DFT results

r2SCAN run on CsCl-type LiPb, neutral point defect Va_Pb, 32-atom supercell finished: average outward relaxation of the first-neighbor shell around the defect = -0.155 Å, maximum displacement of a host atom from its unrelaxed position = 0.155 Å
PBEsol run on HfCo2 (Fd-3m), neutral point defect Co_Hf, 24-atom supercell finished: average outward relaxation of the first-neighbor shell around the defect = -0.054 Å, maximum displacement of a host atom from its unrelaxed position = 0.230 Å